CmIr3P (space group I4mm); r²SCAN; intraband plasma frequency 3.45 eV; root-mean-square Fermi velocity 3.77 ×10⁵ m/s; ρ_0 × λ 16.9 ×10⁻¹⁶ Ω m²; lowest plasma frequency ω_p 2.70 eV; plasma frequency along the direction where it is highest 3.77 eV; ρ_0λ along the best axis 14.2 ×10⁻¹⁶ Ω m²
La2MgRh2 (space group Immm); r²SCAN; intraband plasma frequency 3.67 eV; root-mean-square Fermi velocity 4.00 ×10⁵ m/s; ρ_0 × λ 16.0 ×10⁻¹⁶ Ω m²; lowest plasma frequency ω_p 3.55 eV; plasma frequency along the direction where it is highest 3.82 eV; ρ_0λ along the best axis 13.9 ×10⁻¹⁶ Ω m²
Zr6AgZn5 (space group Immm); r²SCAN; intraband plasma frequency 2.62 eV; root-mean-square Fermi velocity 2.95 ×10⁵ m/s; ρ_0 × λ 22.3 ×10⁻¹⁶ Ω m²; lowest plasma frequency ω_p 2.32 eV; plasma frequency along the direction where it is highest 2.78 eV; ρ_0λ along the best axis 19.9 ×10⁻¹⁶ Ω m²
MgRh2Sb (space group I4/mmm); r²SCAN; intraband plasma frequency 5.46 eV; root-mean-square Fermi velocity 7.28 ×10⁵ m/s; ρ_0 × λ 13.3 ×10⁻¹⁶ Ω m²; lowest plasma frequency ω_p 3.88 eV; plasma frequency along the direction where it is highest 7.69 eV; ρ_0λ along the best axis 7.01 ×10⁻¹⁶ Ω m²